First-principles data

methylated amorphous SiO2 (a model of SiOCH), with 2.8 Si-CH3 and 1.4 OH per nm², reaction O-H* + MoO2Cl2 → O-MoO2Cl* + HCl at a full inhibitor layer of (dimethylamino)trimethylsilane (bound by SiMe3(NMe2) + H* → SiC3H9* + C2H7N; 0.7 per nm²), 1.45 nm² cell by rev-vdW-DF2//r2SCAN+rVV10 (remark: not checked against measurements; one patch of a glass that a learned potential made; the slab may have a lower form) -> TS energy relative to separated reactants 0.73 eV, reaction barrier from the adsorbed state 1.15 eV, energy of the adsorbed products relative to the separated reactants 0.18 eV, overall reaction energy, separated reactants to separated products 0.42 eV
amorphous HfO2 with 6.7 OH/nm², reaction O-[C6H15Si]* + HfCp(NMe2)3 → O-Hf(C5H5)(NMe2)2* + [C6H15Si]NMe2 (HfCp(NMe2)3 = (cyclopentadienyl)tris(dimethylamido)hafnium) at a full inhibitor layer of butyl(dimethylamino)dimethylsilane (bound by SiMe2(nBu)(NMe2) + H* → SiC6H15* + C2H7N; 2.5 per nm²), less one molecule per cell,, 1.19 nm² supercell by HSE06-D3(BJ)//r2SCAN+rVV10 (remark: not checked against measurements; from a constrained structure, not a true saddle; one patch of a glass that a learned potential made) -> TS energy relative to separated reactants 2.79 eV, reaction barrier from the adsorbed state 3.82 eV
amorphous Al2O3 with 7.2 OH/nm², reaction OH* + benzotriazole → C6H4N3* + H2O, 1.11 nm² supercell by optB88-vdW//r2SCAN+rVV10 (remark: r2SCAN+rVV10 missed its lab check on barriers; a higher saddle may lie on the way; one patch of a glass that a learned potential made; other bonds change too; the slab has a lower form) -> TS energy relative to separated reactants -0.95 eV
clean (111) surface of copper, reaction Ru(tmm)(CO)3 → Ru(CO)3* + tmm* (Ru(tmm)(CO)3 = tricarbonyl(trimethylenemethane)ruthenium) at a full inhibitor layer of aniline (bound by aniline → C6H6N* + ½ H2; 5.4 per nm²), 1.48 nm² supercell by rev-vdW-DF2//r2SCAN+rVV10 (remark: not checked against measurements; a structure isn't fully relaxed; a surface atom is drawn up, over an unknown barrier; from a constrained structure, not a true saddle; its electronic state is in doubt) -> TS energy relative to separated reactants 3.15 eV, reaction barrier from the adsorbed state 3.46 eV, ΔETS = ETS(with inhibitor) − ETS(without inhibitor), best site on each surface 3.15 eV
amorphous Si3N4 with 4.3 NH2 and 4.3 NH per nm², reaction Ru(dmbd)(CO)3 → Ru(dmbd)(CO)2* + CO (Ru(dmbd)(CO)3 = tricarbonyl(2,3-dimethylbutadiene)ruthenium) at a full inhibitor layer of acetic acid (bound by AcOH + NH2* → C2H3O2* + NH3; 4.3 per nm²), 1.16 nm² cell by r2SCAN+rVV10 (remark: not checked against measurements; a spectator ligand has slipped on or left its metal; its edge-sharing tetrahedra may be unusually reactive; one patch of a glass that a learned potential made; the slab has a lower form) -> TS energy relative to separated reactants 2.01 eV, reaction barrier from the adsorbed state 2.74 eV, ΔETS = ETS(with inhibitor) − ETS(without inhibitor), best site on each surface 1.01 eV, energy of the adsorbed products relative to the separated reactants 1.90 eV
clean (110) surface of tungsten, reaction [C5H4N]* + Hf(OtBu)4 → OtBu* + [C5H4N]Hf(OtBu)3* (Hf(OtBu)4 = tetrakis(tert-butoxo)hafnium) at a full inhibitor layer of pyridine (bound by pyridine → C5H4N* + ½ H2; 4.7 per nm²), 1.48 nm² supercell by rev-vdW-DF2//r2SCAN+rVV10 (remark: not checked against measurements; from a constrained structure, not a true saddle) -> TS energy relative to separated reactants 7.60 eV, reaction barrier from the adsorbed state 8.38 eV
bare TiN(100), reaction [C2H5O]* + Ru(EtCp)(dmpd) → dmpd* + [C2H5O]Ru(EtCp) (Ru(EtCp)(dmpd) = (2,4-dimethylpentadienyl)(ethylcyclopentadienyl)ruthenium) at a full inhibitor layer of ethanol (bound by EtOH → C2H5O* + ½ H2; 6.7 per nm²), less one molecule per cell,, 1.78 nm² cell by optB88-vdW//r2SCAN+rVV10 (remark: not checked against measurements; from a constrained structure, not a true saddle) -> TS energy relative to separated reactants 4.94 eV, reaction barrier from the adsorbed state 5.85 eV
amorphous Ta2O5 with 4.7 OH/nm², reaction O-H* + MoO2Cl2 → O-MoOCl2(OH)* at a full inhibitor layer of trimethoxy(propyl)silane (bound by Si(nPr)(OMe)3 + H* → SiC5H13O2* + CH4O; 1.6 per nm²), 1.27 nm² supercell by optB88-vdW//r2SCAN+rVV10 (remark: not checked against measurements; one patch of a glass that a learned potential made; the slab has a lower form) -> TS energy relative to separated reactants 0.27 eV, reaction barrier from the adsorbed state 1.25 eV, ΔETS = ETS(with inhibitor) − ETS(without inhibitor), best site on each surface 1.81 eV, energy of the adsorbed products relative to the separated reactants -1.00 eV